ordered Si0.5Sn0.5 (space group Cm) (+1.5% uniaxial strain along [010], other dimensions held) was studied in PBE+SOC, where its DOS near EF (about ±0.2 eV) equals 0.064 states/eV per atom. PbCdSSe (space group R3m) (+3% biaxial strain in the (11-20) plane) was studied in HSE06@PBE, where its calculated lowest direct bandgap equals 1.499 eV. Al5Sb4Bi (space group I-4m2) was studied in DFT (PBEsol) (remark: doubtful: it includes the strain energy of another functional's geometry), where its ΔEf equals -0.1 eV atom⁻¹. LiBaAs (space group P-6m2) (-1.2% biaxial strain in the (0001) plane) was studied in hybrid DFT (HSE06), where its calculated Eg equals 1.2 eV. Within DFT (PBE), FePt2Ni (space group Cmmm) (+1% biaxial strain in the (001) plane) is found to have a DOS near EF (about ±0.4 eV) of 1.138 states/eV per atom and a largest local spin magnetic moment μ_spin of 3.080 Bohr magnetons. Within SevenNet-l3i5 (machine-learned potential), ordered Si0.125Ge0.875 (space group P-43m) is found to have a frequency of the lowest Γ-point optical mode (negative values denote imaginary frequencies) of 83.99 cm-1. ordered Ge0.75Si0.25 (space group P3m1) was studied in DFT (PBEsol), where its volume equals 22 Å3/atom. Al4GaN5 (space group R3m) (+1.6% biaxial strain in the (0001) plane) was studied in DFT (PBEsol), where its out-of-plane strain ε⊥ for the (0001) orientation equals -0.607 %. Within DFT (PBEsol), ordered AlP0.875As0.125 (space group Cm) is found to have a mean Al-site bond distance (CN = 4) of 2.447 angstrom. BiSb5Te6 (space group P3m1) was studied in PBE+D3(BJ), where its lattice constant a equals 4.316 angstrom, its cell length c equals 23.42 angstrom, its ρ_calc equals 6.958 g/cm3, its mean nearest-neighbour distance equals 3.033 angstrom, its minimum first-shell coordination distance d_min of Te equals 3.010 angstrom and its first-shell Te bond distance (max.) equals 3.385 angstrom. Within DFT (PBE), Y2Ga3N5 (space group I4/mmm) is found to have a conduction-band effective mass of 0.25 m₀. Au4PbSiP2Bi2 (space group Amm2) (on the lattice of Au4PbSiP2Sb2) was studied in DFT (LDA), where its calculated Eg equals 0.0 eV. Within DFT (PBE), cubic RbCdF3 (+0.75% shear strain between [001] and [110]) (remark: doubtful) is found to have a mh* (harmonic average over directions) of 1.006 m₀. A sheet of MoSSe was studied in DFT (PBEsol), where its ΔEf equals -0.8 eV atom⁻¹. NbSiC2 (space group P63mc) was studied in PET-OMat-S (machine-learned potential), where its K0 equals 184 GPa. Within HSE06@PBE, SnS2O6 (space group Pa-3) (on the lattice of SnSe2O6) is found to have a calculated Eg of 3.2 eV.